Calculated properties

PBEsol + Boltzmann transport with a constant relaxation time gives Sr₇Au₃ (space group P6₃mc) (cell and coordinates from the r²SCAN meta-GGA) (remark: the same calculation in r2SCAN missed its lab check on Hall coefficients for a constant mean free path) an ordinary Hall coefficient R0 at 295 K in a weak field parallel to a (negative for electron-like carriers) of 1.55 ×10⁻¹⁰ m³/C, a normal Hall coefficient at 295 K in a weak magnetic field parallel to c (negative for n-type conduction) of 26.5 ×10⁻¹⁰ m³/C and a direction-averaged ordinary low-field Hall coefficient RH at 295 K (negative for electrons) of 9.87 ×10⁻¹⁰ m³/C.
r²SCAN on HSE06 geometries predicts that a C-on-Si substitution complexed with a B-on-Si substitution (CSi–BSi) in α-quartz silica (space group P3₂21) (charge 0, spin 1/2, about C1 symmetry, nucleus: Si with 4 O at 1.61 to 1.62 Å, 4.08 Å from the atom with the most spin) has a spin-up minus spin-down electron count in the atom's Voronoi cell of 0.002 electrons.
CCSD(T) with measured sublimation enthalpies gives the ruthenium film growth reaction Ru(PF₃)₅(g) + 15 CH₃CH₂OH(g) → Ru(s) + 15 CH₃CHO(g) + 5 PH₃(g) + 15 HF(g) a reaction enthalpy at 298 K of 20.20 eV.
rev-vdW-DF2 predicts that Al(CH3CH(CH2)CH3)2Cl adsorbed on Al-terminated Al3Ta(110) (remark: a pose with a barely broken bond is lower; some starts fell apart, so it may be short-lived) has a shortest adsorbate-surface Al-Al bond length of 2.67 Å, a minimum adsorbate–surface Al–Ta distance of 2.78 Å, a minimum adsorbate–surface C–Al distance of 2.15 Å, a minimum adsorbate–surface Cl–Al distance of 2.38 Å, a longest Al-C bond length in the adsorbate of 2.44 Å and a longest intra-adsorbate C-C bond length of 1.54 Å.